With PBE0, we obtain for In$_2$H$_2$O$_2$SeS (#6) a theoretical band gap of 2.64 eV.
With r2SCAN+rVV10, we obtain for GeSn$_8$C (#160) a density of electronic states g(E) within roughly 0.2 eV on either side of the Fermi level of 0.206 states/eV per atom.
Calculations on In$_4$Ga$_3$P$_3$As$_4$ (#160) (uniaxially strained by +3% along [0001], zero transverse strain) with PBEsol yield an elastic strain energy of 8.477 meV per atom and an axial stress under uniaxial loading (tensile positive) of 3.620 GPa.
Calculations on MgZnGeS$_4$ (#82) with r2SCAN yield a theoretical E$_g$ (direct) of 2.902 eV.